{"compound": "AlPd6Sn2", "space_group": "P-62m, #189", "system": "(10-10) surface, 6.1 Å film", "method": "GGA-PBEsol", "remark": "doubtful", "work function Φ [eV]": 4.74}
{"compound": "AuBa6Pt2", "space_group": "P-31m, #162", "system": "(10-10) surface, 20.5 Å film", "method": "WC", "work function Φ [eV]": 1.10}
{"compound": "Ti3Ru2Cu", "space_group": "P4/mmm", "system": "(101) surface, 8.7 Å film", "method": "HSE", "work function Φ [eV]": 3.52}
{"compound": "GeLaRh", "space_group": "P63/mmc, #194", "system": "(11-20) surface, 8.5 Å film", "method": "r²SCAN+SOC", "work function Φ [eV]": 3.83}